Simulation summary

* an O vacancy near the interface of HfSiO4 on Si(001), 2.7 Å into the amorphous HfSiO4 from interface 1, the upper (001) face of Si against HfSiO4, total charge 0, reaction: the O vacancy + H2 → 2 H on its cations: RPBE (remark: one path at one site in one model; the end differs between HSE06 and r2SCAN; not checked against measurements) reverse reaction barrier 1.00 eV, energy of the final state relative to the initial state -0.26 eV
* bare bixbyite In2O3(111), etch step ClF3(g) → ClF2 (on 1 In and 1 O) + F (on 2 In) (ClF3 breaking its Cl-F bond), 1.78 nm² cell: HSE06-D3(BJ)//r²SCAN+rVV10 (remark: not checked against measurements; a lower path may exist) reverse barrier height 2.49 eV
* Si DB (SiO2≡Si•) near the SiO2/strained Si0.75Ge0.25(110) interface (Si0.75Ge0.25 lattice-matched to Si), 1.4 Å into the amorphous SiO2 from interface 1, total charge 0, reaction: Si-F + H2O → Si-OH + HF: r2SCAN (remark: one path at one site in one model; an end point may not be fully relaxed; more than one step, with one saddle converged; not checked against measurements) reverse reaction barrier 0.95 eV
* SiO2 on (110)-oriented Si, Si dangling bond (backed by three Si, a centre of the Pb family) near the interface, 0.9 Å into the Si from interface 1, total charge 0, reaction: Si• + H2S → Si-SH + H: HSE06 (remark: one path at one site in one model; the bonds that change differ from those named; the released atom ends up bonded, not free; the products have a lower arrangement; not checked against measurements) reverse reaction barrier 0.55 eV
* Si(100)-(2×1), with one Cl on each dimer atom, etch step (*Si)2(*SiCl)SiCl + ClF(g) → (*Si)2SiClF + *SiCl2 (ClF breaking the Si-Si dimer bond), 1.18 nm² cell: HSE06-D3(BJ)//r²SCAN+rVV10 with a ωB97M-V cluster correction (remark: r2SCAN+rVV10 missed its lab check on barriers; a lower path may exist; for an etchant aimed at that atom, though a free one may go elsewhere; the molecule's second half may instead land elsewhere or escape) reverse barrier height 4.40 eV
* monolayer MoS2, with one top S in 16 missing, reaction ZnEt2 → ZnEt* + Et* (dissociative adsorption), 1.40 nm² cell: rev-vdW-DF2//r²SCAN+rVV10 (remark: r2SCAN+rVV10 missed its lab check on barriers; a structure isn't fully relaxed) activation energy of the reverse reaction 0.00 eV
* (10-10) surface of AlN, otherwise clean, reaction Zn(C2H5)2(g) + NH2* → NH(ZnC2H5)* + C2H6(g) (exchange with a surface group; the two bonds swap partners) at a surface Al atom, a neighbouring N bears H, 1.23 nm² cell: HSE06-D3(BJ)//r²SCAN+rVV10 (remark: not checked against measurements; a barrierless path may exist; a higher saddle may lie on the way; a lower path may exist; the saddle covers only a later part of the step; the saddle covers only part of the step) backward activation energy from the adsorbed product complex 0.38 eV
* Ga DB backed by three As atoms near the In0.5Ga0.5As(110)/Al2O3 interface, 1.2 Å into the In0.5Ga0.5As from interface 1, the upper (110) face of In0.5Ga0.5As against Al2O3, total charge 0, reaction: Ga-H + H2O → Ga-OH + H2: RPBE (remark: one path at one site in one model; the products have a lower arrangement; not checked against measurements) reverse reaction barrier 0.80 eV, energy of the final state relative to the initial state -0.03 eV